## amorphous oxide with a metal composition of In:Ga:Zn = 1:1:2, In atom (bonded to 5 O at 2.09 to 2.16 Å), undefected host, quenched structure no. 2
LAK on r2SCAN geometries results
remark: such values missed their lab check, which had only other elements; a learned potential made the glass
quadrupole coupling constant C_Q of ¹¹⁵In: -176 MHz

## amorphous oxide with a metal composition of In:Ga:Zn = 2:1:1, In atom (neighbours O at 2.04, 2.08, 2.10 and 2.34 Å; H at 1.88 Å; nearest metal Ga at 3.14 Å; 1.88 Å from the defect) at an O vacancy holding two H (charge +2; as one H on metal and a hydroxyl; the missing O was bonded to 4 In; nearest metals In at 2.0 Å, In at 2.3 Å, In at 2.4 Å, In at 2.7 Å and In at 3.6 Å)
LAK on r2SCAN geometries results
remark: such values missed their lab check, which had only other elements; a learned potential made the glass
quadrupole coupling constant C_Q of ¹¹⁵In: -142 MHz
quadrupole asymmetry parameter η: 0.56

## amorphous oxide with a metal composition of In:Ga:Zn = 4:2:3, In atom (bonded to 4 O; 3.08 Å from the defect) at an O vacancy holding two H (charge +2; as one H on metal and a hydroxyl; the missing O was bonded to 1 In, 1 Ga and 2 Zn; nearest metals Ga at 1.8 Å, Zn at 2.1 Å, In at 2.5 Å, Zn at 2.9 Å and Zn at 3.5 Å)
HSE06 on r2SCAN geometries results
remark: such values missed their lab check, which had only other elements; a learned potential made the glass
quadrupole coupling constant C_Q of ¹¹⁵In: 378 MHz

## amorphous oxide with a metal composition of In:Ga:Zn = 3:1:2, In atom (bonded to 6 O at 2.06 to 2.33 Å), undefected host, quenched structure no. 1
DFT (r2SCAN) results
remark: such values missed their lab check, which had only other elements; a learned potential made the glass
quadrupole coupling constant C_Q of ¹¹⁵In: 191 MHz
quadrupole asymmetry parameter η: 0.86

## amorphous oxide with a metal composition of In:Ga:Zn = 1:2:1, In atom (with a share of the trapped electrons; neighbours O at 2.14, 2.21, 2.33 and 2.42 Å; nearest metal Zn at 2.57 Å; 2.78 Å from the defect) at interstitial H (charge -1; as a hydroxyl; nearest metals Ga at 2.5 Å, Ga at 2.6 Å, Zn at 2.6 Å, In at 2.8 Å and Ga at 2.8 Å)
LAK on r2SCAN geometries results
remark: such values missed their lab check, which had only other elements; a learned potential made the glass; it may ionize in a larger cell; metals trap two of the electrons, and in HSE06 such forms are almost never as stable as charge +1
quadrupole coupling constant C_Q of ¹¹⁵In: -350 MHz
quadrupole asymmetry parameter η: 0.40

## amorphous InGaO_x (In/Ga = 2/1), In atom (bonded to 5 O and 1 H; to 6 O without the defect; 2.11 Å from the defect) at an O vacancy holding one H (charge +1; as H on metal; the missing O was bonded to 2 In and 1 Ga; nearest metals In at 2.0 Å, In at 2.1 Å, Ga at 2.8 Å, In at 3.1 Å and Ga at 3.2 Å)
DFT (r2SCAN) results
remark: such values missed their lab check, which had only other elements; a learned potential made the glass; includes a lasting rearrangement of the glass
quadrupole coupling constant C_Q of ¹¹⁵In: 206 MHz
quadrupole asymmetry parameter η: 0.34

## low-density a-InGaZnO4 model with ρ = 4.75 g·cm⁻³, In atom (with a share of the trapped electrons; neighbours O at 2.17, 2.20 and 2.20 Å; nearest metal Zn at 2.54 Å; 2.87 Å from the defect) at an O vacancy (charge 0; the missing O was bonded to 2 In, 1 Ga and 1 Zn; nearest metals Ga at 2.0 Å, Zn at 2.5 Å, In at 2.6 Å, In at 2.9 Å and Zn at 3.3 Å)
DFT (r2SCAN) results
remark: such values missed their lab check, which had only other elements; a learned potential made the glass
quadrupole coupling constant C_Q of ¹¹⁵In: -296 MHz
quadrupole asymmetry parameter η: 0.76

## amorphous In-Ga-Zn oxide (In:Ga:Zn = 4:1:1), In atom (bonded to 5 O at 2.06 to 2.40 Å), defect-free, quenched sample 3
HSE06 on r2SCAN geometries results
remark: such values missed their lab check, which had only other elements; a learned potential made the glass
quadrupole coupling constant C_Q of ¹¹⁵In: -289 MHz